Computed values

monoclinic Li2ZnSiS2Te2 [C2, monoclinic] by PBEsol (remark: without LO-TO splitting) → highest zone-center phonon 502 cm-1
monoclinic CuAl2Se3I [Cm, monoclinic], under 2 GPa pressure by r2SCAN (remark: without LO-TO splitting) → highest zone-center phonon 398 cm-1
cubic TiRuCoGa [F-43m, cubic] by HSE06 (remark: without LO-TO splitting) → highest zone-center phonon 274 cm-1
RuAsTe [P21/c] by BEEF-vdW (remark: without LO-TO splitting) → highest zone-center phonon 278 cm-1